First-principles data

Formula  Space group  System  Theory  Result
ZnO  P6₃mc, no. 186  Al substituting for Zn at a c-type threading screw dislocation (TSD), screw dislocation, b = [0001], line parallel to b, lowest-energy core configuration found, 1 defect per 10.4 Å of dislocation length  DFT (r2SCAN)  shortest bond length of Al at the dislocation core in the +1 charge state 1.75 Å; Löwdin atomic charge of Al at the dislocation core (defect charge state +1) 1.01 e; distance from the dislocation core center to the most stable site, q = +1 2.8 Å; excess Voronoi volume of its most stable site in the clean dislocation core, for charge state +1 -9.1 %
Au  Fm-3m  Al on Au's site at the 1/2⟨110⟩ 60° dislocation, Burgers vector 1/2⟨110⟩, line along ⟨110⟩, glide plane (111), one defect per 8.7 Å of line  DFT (PBEsol)  nearest-neighbor distance of Al in the bulk 2.84 Å; Lowdin charge of Al, bulk -0.88 e
Ta  Im3̄m, no. 229  Al solute substituting for Ta at the 71° mixed dislocation with Burgers vector 1/2⟨111⟩, b = 1/2⟨111⟩, line direction ⟨111⟩, slip plane (110), defect spacing of 8.5 Å along the line  DFT (PBEsol)  nearest-neighbor distance of Al in the bulk 2.85 Å; Lowdin charge of Al, bulk -0.57 e
SiC  P6₃mc, no. 186  Al_Si at the Si core of the basal-plane 90° Shockley partial dislocation, 4H polytype, Burgers vector 1/3⟨1-100⟩, line along ⟨11-20⟩, glide plane (0001), core structure: glide set, with the single-period reconstruction, one defect per 12.3 Å of line  DFT (r2SCAN)  d_min(Al–X) in bulk, X = any neighboring atom, charge state -1 1.97 Å; Löwdin charge of Al in the bulk, charge state -1 0.83 e